Within r²SCAN, Si incorporated on the Al sublattice (SiAl) in ordered Sc0.125Al0.875N (Cm) (an ordered alloy, on the 4b site with 4 N neighbours at a mean 1.89 Å) is found to have a silicon Bader net charge at a total defect charge of +1 of 3.15 e.
A Si interstitial (Si_i) in α-Ga2O3 was studied in r²SCAN, where its silicon Bader net charge at a total defect charge of +4 equals 3.32 e and its silicon Bader net charge at a total defect charge of +2 equals 2.33 e.